Calculated properties

At the DFT-r2SCAN level, Y3Ni2Al9(010) in #71 (spin-paired calculation) shows a γ_surf of 1.4 J m⁻².
At the DFT-r2SCAN level, Pb7SiO16 in #71 shows a theoretical density of 9.07 g/cc, a formation energy with respect to competing phases of 93 meV atom⁻¹, a cohesive energy E_c of 4.04 eV per atom and a total density of states (TDOS) at E_F of 0.05 per eV per atom.
According to r²SCAN+rVV10, Na2Zn2Si2O7 in #40 has a volume of 12 Å3/atom.
At the r²SCAN+rVV10 level, HgGa4Sb4Te in #8 shows a theoretical density of 6.14 g/cc, a formation energy with respect to competing phases of 15 meV atom⁻¹ and a cohesive energy E_c of 2.85 eV per atom.
According to r²SCANh, kanonaite (MnAlSiO5) has a computed band gap of 3.2 eV.
According to r²SCAN+rVV10, AgBiOSe in P4/nmm has a modulus of rigidity of 38 GPa and an E of 98 GPa.
At the r²SCAN+rVV10 level, Na2W2O7(010) in #36 shows an electron affinity (semilocal DFT) of 4.17 eV and an ionisation energy I at the semilocal level of 6.79 eV.
According to DFT-r2SCAN, the (231) surface of Nb5Ni4P4 in I4/m has a r2SCAN molecular adsorption energy of N2 of -1.28 eV.
At the r²SCAN+rVV10 level, HfAsSe in Immm shows a theoretical density of 9.23 g/cc, a formation energy with respect to competing phases of -9 meV atom⁻¹, a cohesive energy E_c of 5.37 eV per atom and a total density of states (TDOS) at E_F of 0.13 per eV per atom.
According to DFT-r2SCAN, Sc3Sb2Te in #71 has a theoretical density of 5.50 g/cc, a formation energy with respect to competing phases of 15 meV atom⁻¹, a cohesive energy E_c of 4.45 eV per atom and a total density of states (TDOS) at E_F of 0.38 per eV per atom.
According to r²SCAN+rVV10, CuGaTeS in #9 has a volume of 22 Å3/atom.
According to DFT-r2SCAN, PaGeAs in #139 has a volume of 22 Å3/atom.
According to r²SCAN+rVV10, against HSE06's band edges, Li on Pb's site in Cs2PbO2 in P-1 has a defect acceptor level above the valence band edge of 1.30 eV and a min(E_T − E_V, E_C − E_T) for the deepest defect level of 1.30 eV.
At the DFT-r2SCAN level, NaGaTe2(100) in #140 shows a γ_surf of 0.2 J m⁻².
At the DFT-r2SCAN level, Nb5GaSb2(321) in #140 shows a γ_surf of 1.8 J m⁻².
At the r²SCAN+rVV10 level, Cd5SeS4(010) in #36 shows a γ_surf of 0.5 J m⁻².
According to DFT-r2SCAN, Ir2Al in #62 has a theoretical density of 16.45 g/cc, a formation energy with respect to competing phases of 121 meV atom⁻¹, a cohesive energy E_c of 6.52 eV per atom and a total density of states (TDOS) at E_F of 0.59 per eV per atom.
According to DFT-r2SCAN, Lu16MgO24 in #146 (spin-paired calculation) has a formation enthalpy of -3.7 eV per atom.
According to DFT-r2SCAN, Ta12V36BC12 in #6 (spin-paired calculation) has a theoretical density of 9.38 g/cc, a cohesive energy E_c of 6.30 eV per atom and a total density of states (TDOS) at E_F of 0.535 per eV per atom.
According to r²SCAN+rVV10, Ag2HgGeTe4 in #82 has a theoretical density of 6.53 g/cc, a formation energy with respect to competing phases of 5 meV atom⁻¹ and a cohesive energy E_c of 2.72 eV per atom.
According to HSE06 with spin-orbit coupling where it matters, at 300 K, SrMg2Ga2N4 in #83 (carriers: holes) has a valence-band DOS effective mass m_d* from HSE06 of 3.45 m0.
At the RPA on RPBE's orbitals, for r²SCAN's lowest face level, Nb shows a RPA surface energy of 2.49 J m⁻².
According to DFT-r2SCAN, Nb2B3(010) in #63 has a work function φ of 4.0 eV.
At the the study of doping limits (r²SCAN, against HSE06's band edges) level, AgCd2AlTe4 in I-42m shows an n-type pinning energy below the CBM of 0.48 eV, a p-type doping limit above the VBM of 0.34 eV and a minimum of the electron and hole doping limits of 0.34 eV.